Al<sub>3</sub>P<sub>2</sub>As (I-4m2, no. 119) by MACE-MPA-0 (machine-learned potential) → bulk modulus B 93 GPa
CdZn<sub>3</sub>S<sub>3</sub>Se (P3m1, no. 156) by PBEsol → bulk modulus B 69 GPa
CaZn<sub>3</sub>O<sub>4</sub> (Amm2, no. 38) by MACE-MPA-0 (machine-learned potential) → bulk modulus B 106 GPa
cubic double perovskite Sr<sub>2</sub>GaSbO<sub>6</sub> by PBEsol → bulk modulus B 164 GPa
PbGe<sub>7</sub> (P3m1, no. 156) by GFN1-xTB (tight binding) → bulk modulus B 62 GPa
LiAgH<sub>2</sub> (Pmn2<sub>1</sub>, no. 31) by LDA → bulk modulus B 59 GPa
L12 ScPt<sub>3</sub> (Pm-3m, no. 221) by PBEsol → bulk modulus B 230 GPa
Sn<sub>3</sub>Si<sub>5</sub> (Pm, no. 6) by SevenNet-l3i5 (machine-learned potential) → bulk modulus B 55 GPa
Co<sub>2</sub>PtNi<sub>9</sub> (P4/mmm, no. 123) by EAM (force field) → bulk modulus B 190 GPa
β′-ZnAg by PET-MAD-S 1.6 (machine-learned potential) → bulk modulus B 89 GPa
face-centered cubic Ru by PBE → bulk modulus B 309 GPa; vs expt.: Ru (P63/mmc): bulk modulus = 320.8 GPa (300 K)
YNbSi<sub>2</sub> (Pmn2<sub>1</sub>, no. 31) by PET-MAD-S 1.6 (machine-learned potential) → bulk modulus B 118 GPa
rock-salt CuBr by PBEsol → bulk modulus B 66 GPa; vs expt.: CuBr (F-43m): bulk modulus = 38.7 GPa
Sn4SSe2Te (Cm) by PET-OMat-S (machine-learned potential) → bulk modulus B 29 GPa
VTaO<sub>4</sub> (P2<sub>1</sub>, no. 4) by MACE-MPA-0 (machine-learned potential) → bulk modulus B 188 GPa
Cu<sub>2</sub>CdSnO<sub>4</sub> (P-31m, no. 162) by MACE-MPA-0 (machine-learned potential) → bulk modulus B 105 GPa
MoSeTe (P-6m2, no. 187) by rev-vdW-DF2 → bulk modulus B 45 GPa
Cd<sub>4</sub>Se<sub>3</sub>Te (Pmm2, no. 25), at the lattice parameters of Hg<sub>4</sub>Se<sub>3</sub>Te by PBEsol → bulk modulus B 44 GPa
Hf<sub>3</sub>NbN<sub>4</sub> (Cmmm, no. 65) by PBEsol → bulk modulus B 292 GPa
CsBa<sub>2</sub>PI<sub>2</sub> (P-6m2, no. 187) by SevenNet-l3i5 (machine-learned potential) → bulk modulus B 18 GPa
Au<sub>2</sub>PdSn<sub>3</sub> (R-3c, no. 167) by SevenNet-0 (machine-learned potential) → bulk modulus B 72 GPa
Ga<sub>3</sub>Al<sub>2</sub>As<sub>4</sub>P (R3m, no. 160) by GFN1-xTB (tight binding) → bulk modulus B 61 GPa
B2 ScCu (Pm-3m, no. 221) by PBEsol → bulk modulus B 100 GPa
GeNb<sub>2</sub>O<sub>6</sub> (R3, no. 146) by MACE-MPA-0 (machine-learned potential) → bulk modulus B 54 GPa